First-principles data

r2SCAN predicts that a Ga atom (neighbours O at 1.79, 1.85 and 1.86 Å; H at 1.61 Å; nearest metal Zn at 2.97 Å; 1.61 Å from the defect) at an O vacancy holding one H (charge +1; as H on metal; the missing O was bonded to 2 Ga and 1 Zn; nearest metals Ga at 1.8 Å, Zn at 2.0 Å, Ga at 2.8 Å, In at 2.9 Å and In at 3.4 Å) in amorphous InGaZnO4 (remark: such values missed their lab check; a learned potential made the glass; includes a lasting rearrangement of the glass) has a ⁷¹Ga quadrupolar coupling constant C_Q of -13.2 MHz and a quadrupolar asymmetry of 0.07.